Calculated properties

Compound & Space group & Case & Method & Remark & Result & experiment \\
\hline
triclinic tantalum niobium carbide Ta3NbC & No. 2 & neutral point defect V_{Ta} (site 2 of 3), 30-atom cell & HISS & - & electronic DOS in a window of about ±0.4 eV centered on the Fermi energy 0.551 states/eV per atom & - \\
orthorhombic Co-Ni-Cu compound Co3Ni3Cu10 & No. 65 & - & EAM (force field) & - & bulk modulus K 129 GPa & - \\
SrCaCr2O8 & I-4m2 & - & HSE06 hybrid DFT & - & average volume per atom 15 A^3/atom & - \\
orthorhombic ordered CdS0.25Se0.5Te0.25 & No. 38 & point defect P_{S}, 1 in 4 & r2SCAN meta-GGA & - & unit-cell parameter a 4.336 Å; b lattice parameter 8.645 Å; c-axis length 12.55 Å; mean dopant–neighbour distance over the 4 closest atoms 2.533 Å; ΔV/V (per-atom volumes) -0.224 % & - \\
hexagonal Hf-Pt-Al compound Hf6PtAl2 & No. 189 & point defect Cd_{Al}, 1 in 6 & r2SCAN meta-GGA & - & unit-cell parameter a 7.938 Å; c-axis length 3.349 Å; mean dopant–neighbour distance over the 9 closest atoms 3.006 Å; ΔV/V (per-atom volumes) 0.809 % & - \\
monoclinic monocalcium aluminate & No. 11 & point defect Rh_{Al} (site 2 of 2), 1 in 8 & HSE06 hybrid DFT & - & calculated largest gap near EF 4.761 eV; calculated E_LUMO − E_HOMO 4.761 eV & - \\
monoclinic Fe2S3N & No. 6 & - & HSE06 hybrid DFT & - & largest single-site spin moment (m_max) 1.202 Bohr magnetons & - \\
orthorhombic ordered In0.75Al0.25As0.5Sb0.5 & No. 25 & neutral point defect In_{Sb} (next to 4 In), 32-atom cell & HSE06 hybrid DFT & doubtful & total magnetic moment per cell 0.000 Bohr magnetons & - \\
WC-type molybdenum monocarbide & - & point defect Ag_{Mo}, 1 in 18 & r2SCAN meta-GGA & - & substitutional energy 5.3 eV & - \\
T2-Ta5B2Si & No. 140 & neutral point defect B_{Si}, 32-atom cell & r2SCAN+rVV10+SOC & - & electronic DOS in a window of about ±0.4 eV centered on the Fermi energy 0.371 states/eV per atom & - \\
triclinic GeBiTe3 & No. 2 & neutral point defect F_{i}, 30-atom cell, from the pure elements & r2SCAN+rVV10 & - & defect formation energy -2.8 eV & - \\
tetragonal ordered Mg0.5Cd0.5S0.5Se0.5 & No. 123 & point defect Ga_{Mg}, 1 in 8 & r2SCAN meta-GGA & - & electronic DOS in a window of about ±0.4 eV centered on the Fermi energy 0.093 states/eV per atom & - \\
orthorhombic titanium tungsten nitride TiW3N4(100) surface & No. 44 & 7.1 Å film & r2SCAN meta-GGA & - & surface energy σ 2.5 J/m^2 & - \\
trigonal Ni-Ag-Cu-Al compound Ni2Ag2Cu2Al9 & No. 156 & point defect Mg_{Cu} (site 2 of 2), 1 in 6 & GGA-PBEsol & - & electronic DOS in a window of about ±0.4 eV centered on the Fermi energy 0.254 states/eV per atom & - \\
triclinic copper(II) hexafluorosilicate & No. 2 & - & TASK & - & largest single-site spin moment (m_max) 0.831 Bohr magnetons & - \\
cubic Cs2MgFeC6N6 & No. 225 & neutral point defect V_{N}, 32-atom cell, from the pure elements & r2SCAN meta-GGA & doubtful: it includes the strain energy of another functional's geometry & defect formation energy 5.4 eV & - \\
gallium selenide & - & point defect S_{Se} (site 1 of 3) in a sheet, 1 in 18 & HSEsol & - & calculated largest gap near EF 2.693 eV; calculated E_LUMO − E_HOMO 2.693 eV & - \\
cubic Ir-Cu compound IrCu7 & No. 225 & neutral point defect V_{Ir}, 32-atom cell & r2SCAN+SOC & - & electronic DOS in a window of about ±0.4 eV centered on the Fermi energy 0.463 states/eV per atom & - \\
tetragonal Ta-Co compound Ta2Co & No. 140 & point defect Pb_{Ta}, 25% Pb & LAK & - & electronic DOS in a window of about ±0.4 eV centered on the Fermi energy 0.717 states/eV per atom & - \\
hexagonal Ta-Ru-Fe compound Ta2RuFe3(10-10) surface & No. 194 & 8.2 Å film & HSE06 hybrid DFT & - & electronic DOS in a window of about ±0.2 eV centered on the Fermi energy 0.437 states/eV per atom; spin polarization ratio near the Fermi energy 6.66 %; largest single-site spin moment (m_max) 3.422 Bohr magnetons & - \\
Mg3Y3CuZn2 & P-62m & (10-10) surface, 19.2 Å film & PET-OMat-S (machine-learned potential) & - & surface energy σ 1.1 J/m^2 & - \\
hexagonal YTlSeTe & No. 187 & - & PET-OMAD-S (machine-learned potential) & - & average volume per atom 30 A^3/atom & - \\
tetragonal dizirconium silicide & No. 139 & - & HSE06 hybrid DFT & - & calculated band gap Eg 0.0 eV & Zr2Si (tetragonal, I4/mcm): band gap = 0 eV (metallic, no gap) \\
monoclinic ordered Sn0.8Ge0.2S0.8Se0.2 & No. 8 & neutral point defect V_{Sn} (site 1 of 4), 30-atom cell, from the pure elements & DFT-LDA & doubtful: it includes the strain energy of another functional's geometry & defect formation energy 0.8 eV & - \\